Simulation summary

formula	method	remark	activation energy for migration of the Zn–vacancy pair on Mo sites along [1-10] [eV]	activation energy for migration of the Zn–vacancy pair on Mo sites along [11-1] [eV]
grain boundary diffusion of Zn in bcc Mo along the Σ3(112)[1-10] symmetric tilt boundary	PBEsol	the same calculation in r2SCAN missed its lab check	1.44	1.24